Computed values

According to r2SCAN, Na on Ga's site in wurtzite GaN in P63mc (charge -2, C3v symmetry, atom: the defect's Na, with 4 N as neighbours) has a largest principal self-force constant with all other atoms frozen of 9.22 eV/Å², a self-force constant along the middle principal axis with the rest of the lattice frozen of 9.05 eV/Å² and an on-site IFC (softest axis, other atoms fixed) of 8.07 eV/Å².